Calculated properties

silver cluster (n = 4) on a bare RuO2(110) substrate, unreacted with the surface | DFT (PBEsol) (remark: the same calculation in r2SCAN+rVV10 missed its lab check; the slab's magnetism may be an artefact) | energy of the heaped or upright form relative to the flat-lying form 0.37 eV
layer of atomic F on the Si/Ti-terminated C54-TiSi2(131) surface, axes a < b < c, 9.5 F atoms/nm² | BEEF-vdW on rescaled rev-vdW-DF2 geometries (remark: the same calculation in rev-vdW-DF2 missed its lab check on pure metals; metastable, as a structure with a displaced host atom lies lower) | mean adsorption energy per F atom, F taken from gaseous HF minus ½ H2, negative if exothermic -1.31 eV
wurtzite gallium nitride (space group P6_3mc), Cd substituting for Ga next to Ca substituting for Ga, net spin 1 μB at charge -1 and 0 μB at charge -2, in a metastable form at charge -2 | DD-r2SCAN (remark: the pair isn't bound at some charges; such values missed their lab check) | photoluminescence linewidth at 0 K for recombination of a conduction-band electron with the defect in charge state -1 0.39 eV | 0 K emission peak width (FWHM) for capture of a VBM hole by the -2 charge state 0.35 eV
gaseous ZrF3(OH), name: trifluoro(hydroxo)zirconium | G0W0@ωB97X-D3(BJ)//ωB97X-D3(BJ) (remark: not checked against measurements) | ionization energy of occupied level 7, counted from the highest, degenerate levels grouped 35.4 eV | ionization energy of occupied level 8, counted from the highest, degenerate levels grouped 39.8 eV | ionization energy of occupied level 9, counted from the highest, degenerate levels grouped 40.3 eV
amorphous In-Ga-O with In:Ga = 1:2, O atom (bonded to 2 In and 1 Ga; 3.46 Å from the defect) at interstitial H (charge -1; as a hydroxyl; nearest metals Ga at 2.4 Å, Ga at 2.6 Å, In at 2.6 Å, Ga at 2.7 Å and In at 3.0 Å) | r2SCAN meta-GGA (remark: not checked against measurements; a learned potential made the glass; metals trap two of the electrons, and in HSE06 such forms are almost never as stable as charge +1; without the cell's charged background, about 0.2 eV higher per unit of positive charge; with the core hole its sign may differ) | initial-state oxygen 1s core-electron binding energy minus its mean value in the film without defects 0.15 eV | initial-state O 1s core-level binding energy shift relative to the same atom in the defect-free structure -0.12 eV
HfO2/SiO2 on (001) Si0.5Ge0.5 coherently strained to silicon, Si atom (bonded to 2 O at 1.64 to 1.66 Å, 1 Si at 2.31 Å and 1 Ge at 2.33 Å; bonded to the added O; 0.8 Å into the Si0.5Ge0.5 from the Si0.5Ge0.5/SiO2 interface at the channel's upper face) at a Si dangling bond (backed by one Ge, one O and one Si) with added OH (charge 0; 0.2 Å into the amorphous SiO2 from the Si0.5Ge0.5/SiO2 interface at the channel's upper face) in a stack | HSE06 ΔSCF (remark: atoms' shifts narrowly missed their lab check; one small model of the interface; the alloy is an ordered stand-in; the frozen core made Si's shifts 12% too large in test molecules) | EB(Si 2p, with defect) − EB(Si 2p, same atom without defect) 0.50 eV
Ti atom inserted into amorphous Ru50Zr50, relaxed from the largest voids, mean over sites | r2SCAN meta-GGA (remark: a learned potential made the glass) | Bader effective charge of Ti at its stable site, positive for electron loss 1.03 e | atomic volume of Ti at its relaxed site from Bader analysis 12.0 Å3 | magnetic moment of Ti at rest 0 μ_B | nearest-neighbour distance from Ti at its equilibrium position 2.42 Å
amorphous In-Zn-O with In:Zn = 1:2, Zn atom (bonded to 4 O; 3.38 Å from the defect) at interstitial H (charge -1; as a hydroxyl; nearest metals Zn at 2.3 Å, Zn at 2.5 Å, In at 2.6 Å, In at 2.6 Å and In at 2.8 Å) | LAK on r2SCAN geometries (remark: such values missed their lab check; a learned potential made the glass; it may ionize in a larger cell; metals trap two of the electrons, and in HSE06 such forms are almost never as stable as charge +1; includes a lasting rearrangement of the glass) | C_Q(⁶⁷Zn) -9.0 MHz
surface reaction AlHCl2_ads → AlHCl_ads + Cl_ads on single-crystal Co(0001) | RPBE//rev-vdW-DF2 (remark: the saddle has no imaginary mode on a rigid slab) | apparent activation energy relative to the gas-phase reactant -0.52 eV
Hf on Ta's site in amorphous Ta4N, mean over sites | r2SCAN meta-GGA (remark: not checked against measurements; a learned potential made the glass; some hops don't start from their lowest state; sites were chosen for an easy hop of the host's atom) | attractive interaction energy with a neighbouring Ta vacancy (negative if repulsive) 0.32 eV | migration barrier into a neighboring Ta vacancy 0.37 eV | vacancy-assisted diffusion activation energy measured from the Ta self-diffusion value (difference of migration barriers, less the binding to the vacancy) -0.78 eV
baddeleyite-type hafnium oxide, Y substituting for Hf next to W substituting for Hf, charge 0, spin 1/2, about C1 symmetry, nucleus: Hf with 7 O at 2.04 to 2.33 Å, 3.42 Å from the atom with the most spin | HSE06 hybrid DFT (remark: hardly checked against measurements for such a metal; the isotropic part lacks core polarization) | ¹⁷⁷Hf A-tensor eigenvalue of smallest magnitude 6.26 MHz | ¹⁷⁷Hf A-tensor eigenvalue of intermediate magnitude 6.91 MHz | ¹⁷⁷Hf principal hyperfine coupling constant (largest in magnitude) 8.90 MHz
Os2Al3 (space group I4/mmm), substrate-free layer, 0.44 nm thick, parallel to the (110) plane, 2 atomic layers | r2SCAN meta-GGA | N(EF) 0.688 states/(eV atom)